Crystal & System & Functional & Shortest bond length Al-O [Å] & Longest bond length Al-O [Å] \\
\hline
hydroxylated (0001) surface of α-Al$_{2}$O$_{3}$ with OH coverages of 5.1 nm⁻² (terminal) and 5.1 nm⁻² (bridging) & surface Al atom (bonded to 4 O; 1.7 Å below the surface's top heavy atom; one of 7 alike) & r2SCAN+rVV10 & 1.70 & 1.85 \\